DFT results

* Ga5Al3TeSe7 [P3m1], (0001)-plane biaxial strain: -2.25%, cell clamped out of plane: LC-ωPBE calculated band gap 5.07 eV
* FeRh4AuGa2 [P4/mmm], +1.5% biaxial strain in the (001) plane: r²SCAN calculated band gap 0.00 eV
* AgCd2AlSe4 [I-42m]: HSE calculated band gap 1.86 eV
* hexagonal Ge2Sb2Te5 [P-3m1]: rev-vdW-DF2 calculated band gap 0.00 eV [measured: optical gap 0.5 eV (hexagonal)]
* PbNiO3 [Pm-3m]: AM05+U calculated band gap 0.00 eV
* μ-Mo6Co7: GGA-PBEsol calculated band gap 0.00 eV
* Pt2GaSi [P21/m]: GGA-PBEsol calculated band gap 0.00 eV
* CuVO3 [Im-3], (111) in-plane biaxial strain of +0.8%: r²SCAN calculated band gap 0.00 eV